Q: What does HSE06 give for IrPb [Cmcm]?
A: The computed band gap is 0.00 eV.

Q: What does HISS give for LaLuPt2 [Amm2] (remark: without LO-TO splitting)?
A: The highest zone-center phonon is 136 cm-1.

Q: What does HSE06 give for Ag2CuSbS4 [I-4]?
A: The formation energy is -0.24 eV/atom.

Task: estimate the BLYP result for ZrRhBi [F-43m].
Answer: electron effective mass 0.28 m_e

Q: What does PBEsol give for Ti2FeB6 [R-3m]?
A: The volume is 8.1 Å³/atom.

Task: estimate the vdW-DF2 result for SnSc4Se7 [P-3m1].
Answer: hole mass (harmonic mean over directions) 0.736 m_e

Q: What does r2SCAN give for YSeO3F [P21/m] ([100] axis strained uniaxially by +0.75%)?
A: The static dielectric constant is 7.6.

Q: What does PBEsol give for Ir4P4TeSe3 [R3] (remark: without LO-TO splitting)?
A: The highest zone-center phonon is 417 cm-1.

Task: estimate the PBEsol result for LuSc2N [R-3m].
Answer: elastic Debye temperature 306.0 K

Task: estimate the AM05 result for WNbMoAl [P4mm].
Answer: density of states within about 0.2 eV of the Fermi level 0.935 states/eV per atom

Q: What does LAK give for V4N2AsSb [P-6m2]?
A: The volume is 12.8 Å³/atom.

Q: What does PBEsol give for ScBiS3 [R3c] ([1-100] axis strained uniaxially by +0.8%)?
A: The computed smallest direct gap is 1.556 eV.

Task: estimate the r2SCAN result for RbMoSeO6 [P312] (+3% uniaxial strain along [11-20]).
Answer: lattice constant c 6.213 Å, density 4.125 g/cm³, mean distance to the nearest neighbour 1.986 Å, shortest distance from Se to its first shell of neighbours 1.838 Å and mean transverse strain -1.067 %

Q: What does r2SCAN give for Os2S5 [C2/m]?
A: The formation energy is -0.02 eV/atom.

Task: estimate the HSE06 result for Ru2Al3 [I4/mmm] (-3% equibiaxial strain in (110)).
Answer: lowest optical phonon at the zone centre (negative if imaginary) 144.4 cm⁻¹

Q: What does PBEsol give for ZnTaVO6 [P1] (+3% biaxial strain in the (001) plane)?
A: The static dielectric constant is 16.8.

Q: What does HSE06 give for CaZnPb2As4 [I-4] (remark: doubtful: the gap is so narrow that the bands may be inverted)?
A: The hole mass (harmonic mean over directions) is 0.085 m_e.

Q: What does DSH give for RbIrTe2 [P63/mmc]?
A: The computed band gap is 1.56 eV.

Q: What does PBEsol give for Nb2SiC [P63/mmc]?
A: The bulk modulus is 221 GPa.

Task: estimate the optB88-vdW+U result for CdZn3S3Se [P3m1].
Answer: electron effective mass 0.16 m_e

Task: estimate the r²SCAN+D3(BJ) result for YZnAsS [R-3m] (keeping the YZnPS lattice) (remark: without LO-TO splitting).
Answer: highest zone-center phonon 303 cm-1

Task: estimate the PBEsol result for Be3Cd2Zn2S7 [R3m].
Answer: static dielectric constant 9.0

Task: estimate the r²SCAN+rVV10 result for Pt2Mo-type VNi2 [Immm] (+3% axial strain along [001] at fixed cross-section).
Answer: density of states within about 0.2 eV of the Fermi level 0.807 states/eV per atom, mean Fermi velocity 3.639 10⁵ m/s, energy relative to the unstrained cell 12.10 meV/atom and uniaxial stress, positive in tension 11.23 GPa

Q: What does PBEsol give for La2YScO6 [P-6m2] (remark: without LO-TO splitting)?
A: The highest zone-center phonon is 640 cm-1.